DFT results

crystal; symmetry; system; theory; remark; E_f [eV atom⁻¹]
FeSN; Pmn21; -; MS1; doubtful: it includes the strain energy of another functional's geometry; -0.11
monoclinic ScInS₃; P2₁/m, #11; 2D sheet, 1 layer; r²SCAN+D3(BJ); -; -1.46
rhombohedral Sc₂InS; R3̄m, #166; -; DFT-PBEsol; -; -1.26
tetragonal MgCdSSe; P4/mmm, #123; -; PET-OMAD-S (machine-learned potential); -; -0.91
hexagonal Ca₂RhIn₃; P6₃/mmc, #194; -; PET-OMat-S (machine-learned potential); -; -0.47
TiPtSO3; Cm; -; DFT-PBEsol; -; -1.42
monoclinic Ti₃VMoC₅; Cm, #8; -; DFT-r2SCAN; -; -0.78
monoclinic Ga₂V₂O₇; C2/m, #12; -; DFT-PBEsol; -; -2.14
U2Pd2Sn; P4/mbm; -; DFT-PBEsol; -; -0.14
SrMg2As2; P-3m1; -; DFT (LDA); doubtful: it includes the strain energy of another functional's geometry; -0.99
BaAuO2; P63/mmc; -; WC; doubtful: it includes the strain energy of another functional's geometry; -1.42
monoclinic LiScZrCoCu₂Al₃; Pm, #6; -; DFT-HSE06; -; -0.27